methylated amorphous SiO2 with 2.8 Si-CH3/nm² and 1.4 OH/nm² (model of SiOCH), inhibitor layer of (dimethylamino)dimethyl(3,3,3-trifluoropropyl)silane (bound by SiMe2(C2H4CF3)(NMe2) + H* → SiC5H10F3* + C2H7N), 1.45 nm² periodic slab model
functional: r2SCAN+rVV10
remark: this method missed its lab check on layers' densities and losses; another form might fill its gaps; one patch of a glass that a learned potential made; the slab may have a lower form
reaction energy per newly adsorbed molecule as the surface density rises from 0 to 0.7 molecules/nm²: -1.22 eV
reaction energy per newly adsorbed molecule as the surface density rises from 0.7 to 1.4 molecules/nm²: 0.22 eV

Si dangling bond (backed by three Si) near the interface of SiO2 on Si(001) under 1.5% biaxial tension, Fermi level at the VBM of Si, H2 molecules as reference, 0.9 Å into Si from interface 2
functional: DFT-HSE06
remark: one site in one model; not checked against measurements
defect formation energy from the H-passivated site, charge state +1: 1.29 eV
defect formation energy from the H-passivated site, charge state 0: 1.10 eV
defect formation energy from the H-passivated site, charge state -1: 1.97 eV

amorphous In-Ga-Zn-O (In:Ga:Zn = 3:1:2), O atom (bonded to 1 In and 3 Zn at 1.87 to 2.25 Å), quenched sample no. 5, free of defects
functional: LAK on r2SCAN geometries
remark: such values missed their lab check; a learned potential made the glass
C_Q(¹⁷O): 1.58 MHz

TiN(111), with a full layer of NH in the places of the next N, Cl atom (in Cl3Ti; bonded to Ti; accepting an H bond from N; Cl-Ti 2.31 Å; one of 2 alike) of the adsorbed product of the step N-H* + TiCl4 → N-TiCl3* + HCl, coverage 1.08 per nm²
functional: r2SCAN+rVV10
remark: an idealized termination; the product may have lower forms
H···A contact length of the accepted hydrogen bond (D = N): 2.18 angstrom
perpendicular height above the outermost heavy atom of the adsorbate-free substrate: 2.7 angstrom